First-principles data

We ran binary-encounter-Bethe (BEB) theory on G0W0 levels//ωB97X-D3(BJ) on gaseous TaO2I (name: iododioxotantalum) (remark: not checked against measurements) and found that its maximum total electron-impact ionization cross section is 12.9 Å² and its electron energy at the ionization cross section maximum is 72 eV.

When an ordered monolayer of the thiol C6H5F9S (R-SH → RS* + H*, R = 1H,1H,2H,2H-perfluorohexyl, H* on a surface anion) on bare wurtzite ZnO(10-10) (2.39 molecules per nm², 2 per cell) is calculated with r2SCAN+rVV10 on rev-vdW-DF2 geometries (remark: this kind of calculation missed its lab check; such changes were mostly too negative), the surface-dipole contribution to the work function change on coating (vacuum-level step, no band bending) is 0.00 eV.

When the reaction Si-H* + Co(iPr-amd)2 → Si-Co(iPr-amd)* + HiPr-amd (ligand exchange on a hydrogen-ended surface; iPr-amd = N,N'-diisopropylacetamidinato) on Si(100)-(2×1) with H-Si-Si-H surface dimers (1.18 nm² cell) is calculated with RPBE//r2SCAN+rVV10 (remark: not checked against measurements), the overall kinetic barrier for reaction and desorption (largest cumulative climb between any state and a later one) is 2.86 eV.

We ran harmonic transition-state theory on RPBE//rev-vdW-DF2 on the reaction N2O* → N2* + O* on Ru(0001) precovered with 3.1 Me-amd per nm² (1.59 nm² cell, Me-amd: N,N'-dimethylacetamidinate) (remark: the saddle has no imaginary mode on a rigid slab; the saddle is mainly another motion than the bond's breaking) and found that its log10 of the reverse reaction rate per site in s⁻¹ at unit coverages and 300 °C is -14.0 and its common logarithm of the reaction probability per surface collision from the gas phase at 300 °C, layer blocking not included is -7.7.

We ran HSE06 on r2SCAN geometries on an O atom (bonded to 2 In and 1 Ga; 3.96 Å from the defect) at interstitial H (charge -1; as a hydroxyl; nearest metals Ga at 2.4 Å, Ga at 2.5 Å, In at 2.6 Å, Ga at 2.8 Å and In at 3.2 Å) in amorphous In-Ga-Zn oxide (In:Ga:Zn = 2:3:1) (remark: such values missed their lab check; a learned potential made the glass; the structure isn't a minimum in HSE06; metals trap two of the electrons, and in HSE06 such forms are almost never as stable as charge +1) and found that its nuclear quadrupole coupling constant C_Q of ¹⁷O is 5.88 MHz.

When InAs (F-43m) with Zr replacing 3.12% of the In atoms (5.6×10²⁰ cm⁻³) (periodic array of neutral dopants, at the undoped r2SCAN+rVV10 lattice, site symmetry 222, no spin-orbit coupling) is calculated with TASK on r2SCAN geometries (remark: not checked against measurements; another form is close in energy, and other methods may prefer it; dopant states pin the Fermi level, so the carrier count is an estimate), the dopant scattering strength for electrons 1.27 eV from the band edge at scattering vector 0.90 Å⁻¹, as rms matrix element times cell volume is 130 eV Å³.

We ran r2SCAN+rVV10//rev-vdW-DF2 on SiHCl3 adsorbed on the PF3-precovered Si-terminated Mo3Si(110) surface (3.7 PF3/nm²) (1.35 nm² cell) (remark: the same calculation in rev-vdW-DF2 missed its lab check on clean surfaces) and found that its ΔE_ads (negative for stable adsorption) is -0.62 eV.

When Ti on Hf's site near the interface of monoclinic HfO2(001) on amorphous SiO2 (0.8 Å into the monoclinic HfO2 from interface 2, at a site bonded to 7 O) is calculated with TASK (remark: one site in one model; one charge is only metastable; the same calculation in HSE06 missed its lab check), the -1/-2 transition energy with respect to the valence-band top of monoclinic HfO2 is 6.38 eV.

We ran r²SCAN on vacancy-mediated migration of Ir in CW (P-6m2, #187) (on W's site, paired with a vacancy of W) (remark: not checked against measurements) and found that its vacancy–solute binding energy, positive for attraction is 0.66 eV.

When an ordered monolayer of the sulfonic acid C12H26O3S (R-SO3H → RSO3* + ½ H2, R = dodecyl) on bare Ir(111) is calculated with BEEF-vdW on rev-vdW-DF2 geometries (remark: not checked against measurements; a thicker slab probably binds a little more strongly; a small difference, which magnifies errors), the differential reaction energy per molecule from 3.93 to 4.49 molecules/nm² (negative = favorable) is -0.8 eV and the differential reaction energy per molecule from 4.49 to 5.24 molecules/nm² (negative = favorable) is 1.2 eV.

When an O atom (bonded to 1 In and 2 Ga; 2.70 Å from the defect) at interstitial H (charge -1; as H on metal; nearest metals Ga at 1.6 Å, In at 2.1 Å, Ga at 3.0 Å, Ga at 3.1 Å and Ga at 3.4 Å) in amorphous In-Ga oxide (In:Ga = 2:1) is calculated with r²SCAN (remark: such values missed their lab check; a learned potential made the glass; usually not the lowest form at this charge), the nuclear quadrupole coupling constant C_Q of ¹⁷O is 3.96 MHz and the electric field gradient asymmetry parameter is 0.47.

We ran HSE06 on r2SCAN+rVV10 geometries on Ca+Zr co-substituted rocksalt Al0.75Sc0.25N (cation-site fractions: 8.33% Ca, 8.33% Zr) (stress-free, one quasi-random Al28Sc12Zr4Ca4N48 cell) (remark: the same calculation in r2SCAN+rVV10 missed its lab check) and found that its energy difference from the wurtzite phase, E − E_wurtzite is 119.7 meV per formula unit.